Calculated properties

| Compound | Case | Functional | Remark | Result |
|---|---|---|---|---|
| aqueous Ge-Si scission with HF as the etching species (GeH(GeH$_3$)$_2$-SiH$_3$ cluster for SiGe) | 1 M etchant, +3 explicit H2O, direct reaction, no adduct formed | ωB97M-V/SMD//B3LYP-D4 | this method missed its lab check | free energy of the pre-reaction complex with respect to the isolated reactants at 25 °C 27.7 kJ/mol; ΔG(separated reactants → TS, 25 °C) for concerted Ge–F formation, Ge–Si cleavage and H transfer 198.5 kJ/mol; Gibbs free energy of the product complex relative to the separated reactants at 25 °C 19.2 kJ/mol |
| AlN | oxygen at the nitrogen position, ground-state configuration in each charge state | DD-r2SCAN | not checked against measurements | algebraically smallest eigenvalue of P$_{ij}$, the elastic dipole tensor, in the +1 charge state with E$_F$ at the valence-band edge (positive if the crystal expands) -4.6 eV; P$_2$ (principal elastic dipole components ordered P$_1$ ≤ P$_2$ ≤ P$_3$, positive = expansive), q = +1, E$_F$ = E$_{VBM}$ -4.6 eV; elastic dipole tensor, max. principal value (q = +1, E$_F$ at VBM, > 0 for expansion) 4.3 eV |